First-principles data

- A15 Mo3Ir, Sc on the Ir site (Sc_Ir), 1-in-8 replacement: DFT (r2SCAN) density of states within about 0.4 eV of the Fermi energy 0.993 states/eV per atom
- rinneite K3NaFeCl6: r2SCAN+rVV10 largest on-site spin moment 3.625 μB